Simulation summary

With HSE06+D3, we obtain for CdZnCl₄ (P2/m) a magnetic moment per atom of 0.00 Bohr magnetons per atom.
With DFT-PBE, we obtain for NiAsSe (P2₁3) a magnetic moment per atom of 0.00 Bohr magnetons per atom.
With DFT-r2SCAN, we obtain for Th₂Pd₅In₄ (R3m) a magnetic moment per atom of 0.00 Bohr magnetons per atom.
With r2SCAN+U, we obtain for MnAl₂Cl₈ (C2/m) (remark: the magnetic order is undecided) a magnetic moment per atom of 0.45 Bohr magnetons per atom.
With DFT-r2SCAN, we obtain for Na₂Bi₂MnTe₅ (P2/m) a magnetic moment per atom of 0.00 Bohr magnetons per atom.
With DFT-r2SCAN, we obtain for Ba₃SiO₃ (Cmcm) a magnetic moment per atom of 0.00 Bohr magnetons per atom.
With DFT-PBE, we obtain for MnBi2 (I4/mcm) a magnetic moment per atom of 1.11 Bohr magnetons per atom.
With DFT-r2SCAN, we obtain for SnNb₃S₆ (P3̄1m) a magnetic moment per atom of 0.00 Bohr magnetons per atom.
Calculations on MnFeSb₂ (P3̄m1) with DFT-r2SCAN (remark: the magnetic order is undecided) yield a magnetic moment per atom of 1.61 Bohr magnetons per atom.
Calculations on LiSi₄C₂N₃ (Cmc2₁) with DFT-r2SCAN yield a magnetic moment per atom of 0.00 Bohr magnetons per atom.
Calculations on PtRhO3F (Pm) with DFT-r2SCAN yield a magnetic moment per atom of 0.00 Bohr magnetons per atom.
With DFT-r2SCAN, we obtain for Cr₂AsO₆ (C2/m) a magnetic moment per atom of 0.00 Bohr magnetons per atom.
Calculations on NaVW₂O₈ (P2/c) with r2SCAN+U yield a magnetic moment per atom of 0.00 Bohr magnetons per atom.
With DFT-HSE06, we obtain for SrMg₂Si₂O₇ (Cmcm) a magnetic moment per atom of 0.00 Bohr magnetons per atom.
Calculations on Th2Zn17-type Sm₂Zn₁₇ with DFT-PBE (remark: 4f moments left out) yield a magnetic moment per atom of 0.00 Bohr magnetons per atom.
With r2SCAN+D4, we obtain for AgAuF₈ (P1̄) a magnetic moment per atom of 0.00 Bohr magnetons per atom.
With DFT-PBE, we obtain for CsSnCl₃ (P2₁3) a magnetic moment per atom of 0.00 Bohr magnetons per atom.
Calculations on Rb₃FeO₂ (P4₂/mnm) with DFT-r2SCAN yield a magnetic moment per atom of 0.00 Bohr magnetons per atom.
With DFT-HSE06, we obtain for NaLi2NbO4 (I-42m) a magnetic moment per atom of 0.00 Bohr magnetons per atom.
Calculations on SnS₄ (P1) with r2SCAN+rVV10 yield a magnetic moment per atom of 0.00 Bohr magnetons per atom.
With DFT-r2SCAN, we obtain for SmZn₂Ga₂ (I4/mmm) (remark: 4f moments left out) a magnetic moment per atom of 0.00 Bohr magnetons per atom.
With r2SCAN+rVV10, we obtain for CoMnO₃(OH) (Pm) a magnetic moment per atom of 0.00 Bohr magnetons per atom.
Calculations on Sm2Zn6As7 (R-3m) with DFT-r2SCAN (remark: 4f moments left out) yield a magnetic moment per atom of 0.00 Bohr magnetons per atom.
Calculations on PbCO₃ (P2₁3) with DFT-r2SCAN yield a magnetic moment per atom of 0.00 Bohr magnetons per atom.